First-principles data

We ran transition-state theory on r²SCAN+rVV10 (no better than guessing on published processes) on the initial uptake of bis(ethylcyclopentadienyl)ruthenium after the inhibitor 3-hexyne (100 Pa; a full layer wherever it stays) on bare Cu(111) versus methylated amorphous SiO2 (a model of SiOCH), with 2.8 Si-CH3 and 1.4 OH per nm² (precursor at 10 Pa) (remark: this method missed its lab check on sticking probabilities; first steps on ideal surfaces, not a film's selectivity; one patch of a glass that a learned potential made; the slab may have a lower form; this approach missed its lab check on selectivity; uptake on Cu(111) is rough; uptake on SiOCH may be too high) and found that its log10 of the uptake selectivity for Cu(111) over SiOCH (ratio of rates) at 250 °C is 4.3 and its log10 of the uptake selectivity for Cu(111) over SiOCH (ratio of rates) at 350 °C is 2.9.